Computed values

crystal  case  functional  remark  result
gaseous CFBr2  name: dibromofluoromethyl radical  binary-encounter-Bethe (BEB) theory on Hartree-Fock orbitals with an ωB97M-V threshold  not checked against measurements  electron-impact total ionization cross section (TICS) at 70 eV 9.84 Å²; electron-impact total ionization cross section (TICS) at 100 eV 9.56 Å²; electron-impact total ionization cross section (TICS) at 200 eV 7.57 Å²; electron-impact total ionization cross section (TICS) at 500 eV 4.45 Å²; electron-impact total ionization cross section (TICS) at 1000 eV 2.70 Å²
gaseous RuMeCl3  name: trichloro(methyl)ruthenium  CCSD(T)//ωB97X-D3(BJ)  not checked against measurements; a ground state's spin is unsure  vertical ionisation energy (VIE) 9.14 eV; adiabatic ionization energy (AIE) 9.06 eV; adiabatic electron affinity (EA_a) 3.26 eV; anion vertical detachment energy 3.42 eV
an isolated pair of neutral K and Os atoms  lowest electronic state found, head-on collision, by centre-of-mass energy  scalar-relativistic Hartree-Fock  not checked against measurements; lacks spin-orbit coupling, which matters here  apsis of the collision at 3 eV 2.117 Å; apsis of the collision at 10 eV 1.704 Å; apsis of the collision at 30 eV 1.395 Å; apsis of the collision at 100 eV 1.090 Å
4H-SiC  Pd atom occupying a Si lattice site, 4H, Si(h) site, charge state -1, 3 unpaired electrons, free-carrier scattering neglected, defect concentration 1×10²⁰ cm⁻³, directionally averaged  PBEsol (partly with r²SCAN force constants) + T-matrix and Boltzmann transport  the same calculation in r2SCAN missed its lab check on dopants that give free carriers; the defect's scattering is probably a little low; leaves out scattering by the defect's spin or reorientation; from a small supercell, whose images affect the defect strongly  LTC at room temperature with the defect modelled solely by changes in interatomic force constants 253 W/(m K)
a single Nb adatom on Ru(0001)  -  r²SCAN+rVV10  this method missed its lab check on barriers; the program warned about an electronic state  Ed (hopping, easiest direction) 0.521 eV
m-phase HfO2(001) contacted on both sides by TaN(001)  Hf atom (bonded to 6 O at 2.02 to 2.64 Å and 1 N at 2.23 Å; 2.5 Å into the monoclinic HfO2(001) from the electrode's outer plane) in a stack  r²SCAN  one small model of the interface; the stack has a lower, rebuilt form  topological (Bader) charge of Hf in the ground state 2.65 e; number of electrons gained by the core-ionized atom in bands within ~1 eV of EF 0.58
amorphous HfO2 film surface with an areal OH density of 6.7/nm²  bis(cyclopentadienyl)dimethylhafnium adsorbed on a full inhibitor layer of acetylacetone (enol) (bound by Hacac + OH* → C5H7O2* + H2O; 3.3 per nm²), 10 Pa gas pressure, 1.19 nm² cell  transition-state theory on optB88-vdW//r²SCAN+rVV10  not checked against measurements; one patch of a glass that a learned potential made; with estimated vibrations  log10 of the equilibrium fractional coverage of the molecular (non-dissociated) precursor state at 250 °C, ignoring its reactions -6.6
Mo (110), bare  reaction Mo(cht)(CO)3 → Mo(cht)(CO)2* + CO* (Mo(cht)(CO)3 = tricarbonyl(cycloheptatriene)molybdenum) at a full inhibitor layer of butanal (bound by butanal → C4H7O* + ½ H2; 5.9 per nm²), 1.54 nm² periodic slab model  rev-vdW-DF2//r²SCAN+rVV10  not checked against measurements; from a constrained structure, not a true saddle  saddle-point energy relative to the isolated reactants 4.48 eV; activation energy Ea referenced to the adsorbed state 4.94 eV; shift of the transition-state energy by the inhibitor, inhibited less uninhibited surface, each at its best site 9.42 eV